Simulation summary

AsCl3 in P212121 by r²SCAN+D3(BJ) => theoretical smallest direct gap 4.511 eV
Zn2PI in R3m, at 0.5 GPa by GGA-PBEsol => lattice constant a 4.019 Å, lattice constant c 21.17 Å, density 4.855 g/cm³, mean distance to the nearest neighbour 2.388 Å, shortest distance from Zn to its first shell of neighbours 2.244 Å, longest distance from Zn to its first shell of neighbours 2.322 Å
monoclinic CsH₂PO₄ in P2₁/m, +1.5% (001) biaxial strain by revPBE+D3(BJ) (remark: doubtful) => hole mass (harmonic mean over directions) 5.896 m_e
trigonal Si₆C₅Ge in P3m1 by DFT-LDA => formation energy -0.1 eV/atom
FeBr₂, 2D sheet, in-plane ε_xx = ε_yy = +3% by GGA-PBEsol => lowest optical phonon at the zone centre (negative if imaginary) 90.35 cm⁻¹
AlBN2, sheet by HSE06@PBE => electron affinity 1.7 eV
ZrNb2TaN4 in Cm by MACE-MPA-0 (machine-learned potential) => bulk modulus 336 GPa
tetragonal La₂MnAlO₆ in P4/mmm, external pressure of 8 GPa by PET-OMat-S (machine-learned potential) => volume 11 Å³/atom